Computed values

- aqueous cleavage of the Si-O bond of SiF-O at a corner of the cube Si8O12, whose other corners bear H (a cluster model of SiO2) by acid hydrolysis with H3O⁺, 3 extra explicit H2O, [etchant] = 1 M, associative pathway: r²SCAN-D4/SMD//B3LYP-D4 (remark: this method missed its lab check; the change with temperature is unreliable; probably too high, as the hydronium must stay beside the bond) log10 of the Eyring rate constant per bond (s⁻¹) at 80 °C and 1 M etchant -4.0, log10 of the Eyring rate constant per bond (s⁻¹) at 160 °C and 1 M etchant -2.8